{"formula": "hexagonal V2SiC", "sg": "P63/mmc", "xc": "DFT-r2SCAN", "E_f [eV atom⁻¹]": -0.59}
{"formula": "HfFeGe", "sg": "P-62m", "xc": "DFT-r2SCAN", "lowest formation energy of an AB + BA antisite defect pair [eV]": 2.03}
{"formula": "monoclinic Al2InAs3", "sg": "Cc", "case": "Co on the In site (Co_In)", "xc": "the study of a defect (r2SCAN+rVV10, against HSE06's band edges)", "mid-gap defect formation energy in the most favourable chemical-potential limit [eV]": 1.25, "defect formation energy E_f (most stable site, EF at mid-gap, growth conditions favoring the defect) [eV]": 1.25}
{"formula": "Bi4Cu4Se9", "sg": "Pnma", "case": "neutral Se vacancy, Se-rich", "xc": "r2SCAN+rVV10", "E_f [eV]": 1.15}
{"formula": "FeB-type HfSi", "sg": "Pnma", "xc": "DFT-r2SCAN", "K0 [GPa]": 159}
{"formula": "tetragonal lithium metaborate", "sg": "I-42d", "xc": "DFT-HSE06", "E_f [eV atom⁻¹]": -2.49, "observed": "LiBO2 (P21/c): formation enthalpy -1032.2 kJ/mol (298.15 K)"}
{"formula": "hexagonal SnAgY", "sg": "P63mc", "xc": "r2SCAN+rVV10", "mass per unit volume [g/cm³]": 7.45, "decomposition energy (negative if stable) [meV per atom]": -79, "E_coh [eV atom⁻¹]": 4.35, "electronic DOS g(EF) [per eV per atom]": 0.13}
{"formula": "Ba3SiO5", "sg": "I4/mcm", "xc": "r2SCAN, of the electrons alone, at long wavelengths", "index of refraction": 1.885, "birefringence": 0.011}
{"formula": "tetragonal Sn2Ba3", "sg": "P43212", "case": "start: r²SCAN", "xc": "GW (G0W0 from r2SCAN)", "theoretical band gap Eg [eV]": 0.77}
{"formula": "cubic NiRe3", "sg": "Pm-3m", "xc": "DFT-r2SCAN", "mass per unit volume [g/cm³]": 18.80, "decomposition energy (negative if stable) [meV per atom]": 130, "E_coh [eV atom⁻¹]": 6.81, "electronic DOS g(EF) [per eV per atom]": 0.60}
{"formula": "cubic perovskite CaNbO3", "sg": "Pm-3m", "xc": "r2SCAN+rVV10", "E_f [eV atom⁻¹]": -3.02}
{"formula": "triclinic Ga7FeCu8O16", "sg": "P1", "xc": "HSEsol", "mass per unit volume [g/cm³]": 5.90, "decomposition energy (negative if stable) [meV per atom]": 147}
{"formula": "CaTi(BO3)2", "sg": "R-3", "xc": "DFT-r2SCAN", "volume [Å^3/atom]": 10.4}
{"formula": "cubic Bi3Sc4", "sg": "I-43d", "xc": "DFT-r2SCAN", "net magnetic moment μ [Bohr magnetons per atom]": 0.43}
{"formula": "orthorhombic ScSbS3", "sg": "Pnma", "xc": "r2SCAN+rVV10", "hydrogenic donor binding energy [meV]": 19.4, "effective Bohr radius of a hydrogenic donor [angstrom]": 15.4, "effective static dielectric constant seen by a point charge": 23.6}
{"formula": "Y2AgTe", "sg": "Cmcm", "xc": "r2SCAN+rVV10", "volume [Å^3/atom]": 26.8}
{"formula": "FeSiB", "sg": "Cmcm", "case": "(151) surface, slab: large", "xc": "RPBE", "DFT (RPBE) adsorption energy for H* [eV]": -0.051}
{"formula": "tetragonal silver indium sulfide", "case": "Fe on the In site (Fe_In)", "xc": "the study of a defect (r2SCAN, against HSE06's band edges)", "mid-gap defect formation energy in the most favourable chemical-potential limit [eV]": 0.32}
{"formula": "monoclinic Sn3Ca2O8", "sg": "C2/m", "xc": "G0W0 from r2SCAN, before the exciton", "theoretical Eg (G0W0, no excitonic correction) [eV]": 4.97}
{"formula": "Bi3MnNb12O36", "sg": "P1", "xc": "DFT-r2SCAN", "volume [Å^3/atom]": 12.9}
{"formula": "PtZnGe", "sg": "F-43m", "case": "(111) surface", "xc": "DFT-r2SCAN", "ΔE_ads of undissociated O2 at the r²SCAN level [eV]": -0.71}
{"formula": "orthorhombic Sn2CaO3", "sg": "Pnma", "xc": "r2SCAN+rVV10", "mass per unit volume [g/cm³]": 5.02, "decomposition energy (negative if stable) [meV per atom]": 110, "E_coh [eV atom⁻¹]": 4.96}
{"formula": "LaPd5Si3", "sg": "Cmcm", "xc": "DFT-r2SCAN", "volume [Å^3/atom]": 17.1}
{"formula": "beta-bismuth ferrite", "sg": "Pnma", "xc": "r2SCAN+U+rVV10", "maximum magnetic moment on an individual atom [Bohr magnetons]": 3.94, "net magnetization [T]": 0.00, "energetic preference for ferromagnetism over the lowest-lying alternative ordering [meV per magnetic atom]": -203, "observed": "BiFeO3 (R3c): ordered moment 3.8 μB (for Fe, approximate), saturation magnetisation 0.0013 T (298 K, approximate, epitaxial film of an antiferromagnet)"}
{"formula": "tetragonal In2MgCu2S5", "sg": "I-42d", "xc": "DFT-r2SCAN", "mass per unit volume [g/cm³]": 4.20, "decomposition energy (negative if stable) [meV per atom]": 12, "E_coh [eV atom⁻¹]": 3.73}
{"formula": "monoclinic V3TiO9", "sg": "Cc", "case": "element: V", "xc": "PBEsol+U+V (U and V by linear response)", "maximum atomic moment m_max within PBEsol+U+V [Bohr magnetons]": 0.69}
{"formula": "tetragonal Cr5B3 (213) surface", "sg": "I4/mcm", "xc": "the study of adsorption in HSE06+D4 (starting from r2SCAN's structures)", "adsorption energy ΔE_O calculated with HSE06+D4 [eV]": -1.99, "adsorption energy ΔE_N calculated with HSE06+D4 [eV]": -2.31, "HSE06-D4 adsorption energy of N relative to that of O [eV]": -0.32}
{"formula": "scheelite strontium tungstate", "xc": "DFT-r2SCAN", "net magnetic moment μ [Bohr magnetons per atom]": 0.00}
{"formula": "monoclinic Sn3Ru2La3", "sg": "C2/m", "case": "neutral vacancy on the Sn sublattice (V_Sn)", "xc": "DFT-r2SCAN", "vacancy-induced change in total magnetic moment [Bohr magnetons]": 0.00}
{"formula": "hexagonal Ti4SiN3 (10-10) surface", "sg": "P63/mmc", "xc": "DFT-r2SCAN", "workfunction [eV]": 3.22}
{"formula": "trigonal CsK2HoP2O8 (0001) surface", "sg": "P-3m1", "xc": "r2SCAN+rVV10", "remark": "4f levels left out", "semi-local DFT electron affinity (EA) [eV]": -0.17, "semilocal IP [eV]": 5.68}
{"formula": "UPt2Si", "sg": "Cmcm", "xc": "DFT-r2SCAN", "rigidity modulus [GPa]": 59, "Young's modulus of elasticity [GPa]": 160}